Computed values

- low-density non-crystalline InGaZnO4 (mass density 4.75 g/cm³), O atom (bonded to 1 In, 1 Ga and 1 Zn; 3.31 Å from the defect) at an O vacancy (charge +2; the missing O was bonded to 2 In, 1 Ga and 1 Zn; nearest metals Ga at 2.1 Å, In at 2.2 Å, In at 2.7 Å, Zn at 2.9 Å and Ga at 3.1 Å): r2SCAN meta-GGA (remark: not checked against measurements; a learned potential made the glass; includes a lasting rearrangement of the glass; without the cell's charged background, about 0.2 eV higher per unit of positive charge; with the core hole its sign may differ) initial-state O 1s core-level binding energy shift relative to the O average in the defect-free film 0.55 eV, initial-state oxygen 1s core-electron binding energy minus that of the same atom without the defect 0.30 eV